We ran rev-vdW-DF2 on atomic H adsorbed on Ru(0001) precovered with 1.9 dmpd per nm² (1.59 nm² cell, dmpd: 2,4-dimethylpentadienyl) and found that its shortest H-Ru distance (adsorbate H, surface Ru) is 1.86 angstrom.